{"formula": "MnRh2Sb", "sg": "I4/mmm", "xc": "DFT (PBEsol)", "density of states within about 0.2 eV of the Fermi level [states/eV per atom]": 0.353, "mean Fermi velocity [10⁵ m/s]": 5.263, "spin polarisation near the Fermi level [%]": 12.30, "shear modulus (Hill average) [GPa]": 76.28, "Young's modulus (Hill average) [GPa]": 202.9, "elastic constant C11 [GPa]": 267.3}
{"formula": "Au-Ni-Sn compound Au2NiSn", "sg": "R3m", "case": "+1.8% [1-100]/[0001] shear strain", "xc": "r2SCAN+SOC", "density of states within about 0.2 eV of the Fermi level [states/eV per atom]": 0.530, "mean Fermi velocity [10⁵ m/s]": 6.369}
{"formula": "NbVInC (niobium vanadium indium carbide)", "sg": "P-3m1", "xc": "r2SCAN meta-GGA", "density of states within about 0.2 eV of the Fermi level [states/eV per atom]": 0.595, "shear modulus (Hill average) [GPa]": 100.6, "Young's modulus (Hill average) [GPa]": 249.0, "elastic constant C11 [GPa]": 285.9, "elastic constant C12 [GPa]": 76.75, "elastic constant C13 [GPa]": 106.0}
{"formula": "KLaP (potassium lanthanum phosphide)", "sg": "Imm2", "case": "at 6 gigapascals", "xc": "DFT (PBEsol)", "density of states within about 0.2 eV of the Fermi level [states/eV per atom]": 0.580}
{"formula": "Ca1 S1 Sc1 Se1", "sg": "R3m", "xc": "MS2", "density of states within about 0.2 eV of the Fermi level [states/eV per atom]": 0.435, "mean Fermi velocity [10⁵ m/s]": 4.890}
{"formula": "Mg-Ni-Ga compound MgNiGa", "sg": "I4mm", "xc": "DFT (PBEsol)", "density of states within about 0.2 eV of the Fermi level [states/eV per atom]": 0.377, "mean Fermi velocity [10⁵ m/s]": 5.963, "shear modulus (Hill average) [GPa]": 46.40, "Young's modulus (Hill average) [GPa]": 118.5, "elastic constant C11 [GPa]": 130.6, "elastic constant C12 [GPa]": 91.30}
{"formula": "YPt2Ge2 (yttrium platinum germanide)", "sg": "P4/nmm", "case": "at 9 gigapascals", "xc": "r2SCAN-L", "density of states within about 0.2 eV of the Fermi level [states/eV per atom]": 0.473}
{"formula": "Ga3 Se2 Te2", "sg": "C2/m", "xc": "r2SCAN meta-GGA", "density of states within about 0.2 eV of the Fermi level [states/eV per atom]": 0.214, "shear modulus (Hill average) [GPa]": 22.05, "Young's modulus (Hill average) [GPa]": 56.93, "Poisson's ratio (Hill average)": 0.291, "longitudinal speed of sound in a polycrystal [km/s]": 3.504, "transverse speed of sound in a polycrystal [km/s]": 1.902}
{"formula": "B19 VPt", "case": "uniaxial ε_[100] = +3.6%, ε⊥ = 0", "xc": "TM", "remark": "doubtful: the average over energy may be far from the value at the Fermi level itself, and can even change the other way", "density of states within about 0.2 eV of the Fermi level [states/eV per atom]": 1.055}
{"formula": "MgLa2MoO6", "sg": "R-3", "xc": "AM05+SOC", "density of states within about 0.2 eV of the Fermi level [states/eV per atom]": 0.449, "largest spin moment on one atom [μB]": 1.458, "largest orbital moment on one atom, in size [μB]": 0.128}
{"formula": "Ti-W-Re compound Ti5WRe4", "sg": "P4/mmm", "case": "at 4 gigapascals", "xc": "DFT (PBEsol)", "density of states within about 0.2 eV of the Fermi level [states/eV per atom]": 0.932, "shear modulus (Hill average) [GPa]": 74.70, "Young's modulus (Hill average) [GPa]": 203.9, "elastic constant C11 [GPa]": 367.1, "elastic constant C12 [GPa]": 191.0, "elastic constant C13 [GPa]": 200.5}
{"formula": "YCu3P2", "sg": "P-3m1", "xc": "r2SCAN meta-GGA", "density of states within about 0.2 eV of the Fermi level [states/eV per atom]": 0.065, "shear modulus (Hill average) [GPa]": 28.74, "Young's modulus (Hill average) [GPa]": 79.96, "elastic constant C11 [GPa]": 230.8, "elastic constant C12 [GPa]": 93.77, "elastic constant C13 [GPa]": 74.93}
{"formula": "NbCoNi2Si5 (niobium cobalt nickel silicide)", "sg": "Imm2", "xc": "DFT (PBEsol)", "density of states within about 0.2 eV of the Fermi level [states/eV per atom]": 0.332}
{"formula": "Sr-Pd-Ag compound Sr4PdAg3", "sg": "R-3m", "xc": "r2SCAN meta-GGA", "density of states within about 0.2 eV of the Fermi level [states/eV per atom]": 0.682, "shear modulus (Hill average) [GPa]": 15.54, "Young's modulus (Hill average) [GPa]": 40.55, "elastic constant C11 [GPa]": 55.01, "elastic constant C12 [GPa]": 24.82, "elastic constant C13 [GPa]": 23.92}
{"formula": "Sn2ZnSb2 (tin zinc antimonide)", "sg": "P3m1", "xc": "SCAN+rVV10", "density of states within about 0.2 eV of the Fermi level [states/eV per atom]": 0.430}
{"formula": "As3 Fe5 Sb1", "sg": "Imm2", "xc": "DFT (PBEsol)", "density of states within about 0.2 eV of the Fermi level [states/eV per atom]": 0.828, "spin polarisation near the Fermi level [%]": -24.83, "largest spin moment on one atom [μB]": 1.920}
{"formula": "PdPt2AgO6", "sg": "Cmmm", "case": "+1.6% biaxial strain in the (001) plane", "xc": "WC", "density of states within about 0.2 eV of the Fermi level [states/eV per atom]": 0.389}
{"formula": "Fe3Al", "sg": "Fm-3m", "case": "+0.75% uniaxial strain along [110]", "xc": "PBEsol+SOC", "density of states within about 0.2 eV of the Fermi level [states/eV per atom]": 0.888, "largest spin moment on one atom [μB]": 2.310, "largest orbital moment on one atom, in size [μB]": 0.061, "measured": "unstrained Fe3Al (ordered bcc, Fm-3m): ordered moment 2.14 μB (for Fe, Fe site with eight Fe neighbours)"}
{"formula": "Sc-Au-Bi compound ScAu6Bi", "sg": "P4/mmm", "xc": "DFT-LDA", "density of states within about 0.2 eV of the Fermi level [states/eV per atom]": 0.464}
{"formula": "BaGe2", "sg": "P6/mmm", "xc": "DFT (PBEsol)", "density of states within about 0.2 eV of the Fermi level [states/eV per atom]": 0.463, "shear modulus (Hill average) [GPa]": 14.64, "Young's modulus (Hill average) [GPa]": 39.47, "elastic constant C11 [GPa]": 61.22, "elastic constant C12 [GPa]": 52.96, "elastic constant C13 [GPa]": 23.72}
{"formula": "gallium bismuthide", "sg": "Pm-3m", "xc": "DFT (PBEsol)", "density of states within about 0.2 eV of the Fermi level [states/eV per atom]": 0.541, "mean Fermi velocity [10⁵ m/s]": 12.21}
{"formula": "Ni-Al-Sn compound NiAlSn", "sg": "I4mm", "xc": "LDA+SOC", "density of states within about 0.2 eV of the Fermi level [states/eV per atom]": 0.524}
{"formula": "Ca-Au-Pt compound CaAu4Pt2", "sg": "I4/mmm", "xc": "WC", "density of states within about 0.2 eV of the Fermi level [states/eV per atom]": 0.410}
{"formula": "Ta-Ni-Al compound TaNi4Al5", "sg": "P4/mmm", "xc": "HSE12s", "density of states within about 0.2 eV of the Fermi level [states/eV per atom]": 0.232}